{"formula": "monoclinic MgY₂F₈", "sg": "C2/m, No. 12", "case": "uniaxial strain ∥ [010]: -1.5%", "xc": "PET-OMat-S (machine-learned potential)", "E_strained − E_unstrained [meV/atom]": 1.536, "axial stress under uniaxial loading (tensile positive) [GPa]": -2.471}